Computed values

crystal	system	theory	remark	shortest F-Y bond length between adsorbate and surface [Å]	shortest C-Y bond length between adsorbate and surface [Å]	shortest C-O bond length between adsorbate and surface [Å]	largest change in d(C–F) from the free to the adsorbed molecule [Å]
CF$_{2}$ adsorbate on bixbyite Y$_{2}$O$_{3}$(111) bearing 3.1 bridging F per nm² from fluorination	molecular adsorption, coverage 0.52 nm⁻²	r²SCAN+rVV10	at best metastable, as a reacted form is lower in r2SCAN+rVV10	2.39	2.44	1.35	0.201